Simulation summary

## non-crystalline In-Zn oxide of metal composition In:Zn = 1:1, In atom (neighbours O at 2.15, 2.19, 2.20, 2.24 and 2.28 Å; H at 1.91 Å; nearest metal Zn at 3.14 Å; 1.91 Å from the defect) at an O vacancy holding two H (charge +2; as one H on metal and a hydroxyl; the missing O was bonded to 3 In; nearest metals In at 1.9 Å, In at 2.3 Å, In at 2.7 Å, Zn at 3.3 Å and Zn at 3.4 Å)
DFT-r2SCAN results
remark: not checked against measurements; a learned potential made the glass; includes a lasting rearrangement of the glass; without the cell's charged background, about 0.2 eV higher per unit of positive charge; with the core hole its sign may differ
initial-state In 1s binding-energy shift (relative to its element's mean in the defect-free film): 0.31 eV
initial-state In 1s binding-energy shift (relative to the same atom without the defect): 0.44 eV

## hexagonal La2O3(0001), initially bare, with 5.8 O per nm² each replaced by 2 F, removal of one surface atom as LaF3(g), lateral cell area of 1.20 nm²
rev-vdW-DF2//r²SCAN+rVV10 results
remark: not checked against measurements; a rebuilt layer, which a real surface needn't reach; an upper bound; the slab may be too thin
removal energy (at the easiest site found, with any ligands taken from the surface): 6.81 eV